Calculated properties

Compound  Symmetry  Case  Method  Remark  Result
Sr8MgIn2  Immm  substitutional Sn impurity at the In site (SnIn), substitution level 1/6  N12  doubtful: it includes the strain energy of another functional's geometry  ΔE_sub -0.6 eV
Hf2ZrIrAu2Al3  Amm2  Nb substituting for Zr, 1 in 4  MS1  -  density of electronic states g(E) within roughly 0.4 eV on either side of the Fermi level 0.501 states/eV per atom
In3BiTe4 (100)  I4/mmm  thickness t = 9.4 Å  DFT-LDA  doubtful: it includes the strain energy of another functional's geometry  E_surf 0.4 J/m^2
WSiGe  Cmmm  -  LAK  -  density of electronic states g(E) within roughly 0.4 eV on either side of the Fermi level 0.134 states/eV per atom
CoPdAu2In  P3m1  substitutional Hg impurity at the In site (HgIn), substitution level 1/6  HSE06 hybrid DFT  -  ΔE_sub 0.8 eV
HfTiSiGeO8  Imm2  -  DFT (PBEsol)  -  direction-averaged hole mass mh (harmonic mean) 1.677 m₀; maximum phonon frequency at Γ (simulation cell) 859.4 cm^-1
In5NP2As2  Cm  (010) surface, 6.1 Å film  r2SCAN meta-GGA  -  average nearest-neighbor distance 2.394 Å; film thickness (nucleus to nucleus) 4.872 Å; closest atom–atom distance 2.081 Å
Au3Ag2Sn2 (110)  C2/m  thickness t = 7.6 Å  DFT (PBEsol)  -  average nearest-neighbor distance 2.765 Å; film thickness (nucleus to nucleus) 6.970 Å; closest atom–atom distance 2.744 Å
ScAuAg  -  (110) thin film, ca. 7 Å thick  r2SCAN meta-GGA  -  WF 4.1 eV
MgHf4S8  C2/m  neutral S vacancy (VS) (site 1 of 3), 26-atom supercell, elemental reference states  r2SCAN+SOC  -  defect formation energy 4.4 eV
Fe7Ni3  -  (100) thin film, parent-cubic {110} orientation, thickness of about 13 Å, with replacement of the outermost iron by ruthenium  r2SCAN meta-GGA  doubtful  WF 4.3 eV
NbCu2  I4/mmm  -  r2SCAN+SOC  -  density of electronic states g(E) within roughly 0.2 eV on either side of the Fermi level 0.708 states/eV per atom; ⟨vF⟩ 5.786 10⁵ m/s
La2Rh3ZnSi4  P-4m2  Au substituting for Rh (5-fold site), 1 in 12  MS0  -  density of electronic states g(E) within roughly 0.4 eV on either side of the Fermi level 0.537 states/eV per atom
GeCu2O4  C2/c  substitutional Pb impurity at the Ge site (PbGe), substitution level 1/4  r2SCAN+rVV10  -  calculated widest band gap in the vicinity of the Fermi level 0.496 eV; calculated electronic gap between occupied and empty levels 0.496 eV
TlMnVBr6  P312  -  r2SCAN meta-GGA  doubtful: the run may have ended in a false, metastable or unconverged electronic or spin state  density of electronic states g(E) within roughly 0.4 eV on either side of the Fermi level 0.432 states/eV per atom
La3Au2Ag3  P-62m  neutral H interstitial, 24-atom cell  r2SCAN meta-GGA  -  density of electronic states g(E) within roughly 0.4 eV on either side of the Fermi level 0.680 states/eV per atom
HfNiGe2  Pmn21  -  MACE-MPA-0 (machine-learned potential)  -  Hill-averaged shear modulus GH 32.03 GPa; E_VRH 87.06 GPa; VRH Poisson's ratio 0.359; longitudinal wave velocity of the polycrystalline aggregate 3.861 km s⁻¹; S-wave velocity of the polycrystalline material 1.810 km s⁻¹; Debye temperature from elastic wave velocities 239.5 K
Sn3PO4F3  P1  substitutional N impurity at the O site (NO) (1-fold site), substitution level 1/12  DFT-LDA  doubtful: it includes the strain energy of another functional's geometry  ΔE_sub 4.0 eV
PdPtGe (100)  P4/nmm  thickness t = 9.6 Å  PET-OMAD-S (machine-learned potential)  -  E_surf 1.4 J/m^2
RbKI2O6  Pm  neutral O vacancy (3-fold site), 30-atom cell, from the pure elements  SCAN+rVV10  doubtful: it includes the strain energy of another functional's geometry  defect formation energy 1.9 eV
InGa3Al3Sb7  P1  neutral Al antisite on the Sb site (AlSb) (site 1 of 7), 28-atom simulation cell  HSE06 hybrid DFT  -  calculated widest band gap in the vicinity of the Fermi level 0.499 eV; calculated electronic gap between occupied and empty levels 0.000 eV
ScCoPt2  P4/mmm  -  DFT (PBEsol)  -  crystal density 14.13 g/cc; average nearest-neighbor distance 2.729 Å; mean interatomic distance between cobalt and its 12 nearest neighbouring atoms 2.738 Å
ZrTa3C4  I4/mmm  neutral C vacancy (VC) (next to 5 Ta and 1 Zr), 40-atom simulation cell  HSE06 hybrid DFT  -  density of electronic states g(E) within roughly 0.4 eV on either side of the Fermi level 0.252 states/eV per atom
Ba2LaRuO6  R-3  neutral O vacancy (VO), 30-atom supercell, elemental reference states  r2SCAN meta-GGA  not the ground state  defect formation energy 4.3 eV